First-principles data

HSE06 run on barium lead scandium sulfide (Ba2PbSc2S6) (No. 15) finished: calculated band gap = 2.71 eV
r2SCAN run on gallium aluminum fluoride (GaAlF6) (No. 155) finished: ρ = 3.94 g/cm^3, decomposition energy (negative if stable) = 4 meV atom⁻¹, E_coh per atom = 4.85 eV/atom
HSE06 run on AsGaO4 (No. 14) finished: calculated Eg^dir = 3.14 eV
r2SCAN run on intermetallic Fe3Co2 (No. 139) finished: enthalpy of formation = -0.19 eV/atom
r2SCAN run on magnesium hafnium zirconium nitride (MgHfZrN3) (No. 12), (131) face finished: surface energy σ = 1.40 J/m^2
r2SCAN run on SSc4Se3(10-11) slab (No. 164) finished: surface energy σ = 0.94 J/m^2
r2SCAN run on VO2 (I4/m) finished: highest magnetic moment on any atom = 0.79 Bohr magnetons, magnetisation μ0M = 0.32 T, magnetic energy difference ΔE = E_other − EFM (lowest-energy other order) = 11 meV per magnetic atom
PBE0 run on vaterite-type BLuO3 (No. 15) finished: enthalpy of formation = -3.23 eV/atom